Computed values

1. rhombohedral ordered Sn0.5Si3.5Ge3C [R3m, rhombohedral], (0001) in-plane biaxial strain of -0.8%: r2SCAN strain energy 1.819 meV atom⁻¹, average of the two in-plane principal stresses (tension taken as positive) -1.823 GPa
2. hexagonal Hf2N2Se [P6_3/mmc, hexagonal], (0001) in-plane biaxial strain of -0.8%: PET-OMat-S (machine-learned potential) strain energy 2.045 meV atom⁻¹, average of the two in-plane principal stresses (tension taken as positive) -2.737 GPa
3. Ti3CoPt2Si3 [P3m1], -1% biaxial strain in the (0001) plane: PET-OMAD-S (machine-learned potential) strain energy 1.541 meV atom⁻¹, average of the two in-plane principal stresses (tension taken as positive) -1.669 GPa
4. monoclinic ordered Sr0.5Ca0.5Mg2O3 [C2/m, monoclinic], +1.5% biaxial strain in (001), no Poisson relaxation: rigid-ion Morse (force field) strain energy 4.847 meV atom⁻¹, average of the two in-plane principal stresses (tension taken as positive) 4.166 GPa
5. tetragonal strontium hafnate, uniaxial ε_[110] = +1.5%, ε⊥ = 0: SCAN+rVV10 strain energy 2.736 meV atom⁻¹, uniaxial stress (tension positive) 4.613 GPa
6. orthorhombic VMnIrRh [Pmmm, orthorhombic], (001) in-plane biaxial strain of +4.5%: PET-OMat-S (machine-learned potential) strain energy 50.92 meV atom⁻¹, average of the two in-plane principal stresses (tension taken as positive) 12.27 GPa
7. D03 triiron silicide, uniaxial strain ε = +1.2% along [001]: HSE06 (remark: doubtful) strain energy -11.58 meV atom⁻¹, uniaxial stress (tension positive) -5.787 GPa
8. monoclinic Cs2SiS3 [C2/m, monoclinic], uniaxial strain ε = +2% along [100]: PET-OMat-S (machine-learned potential) strain energy 0.902 meV atom⁻¹, uniaxial stress (tension positive) 0.422 GPa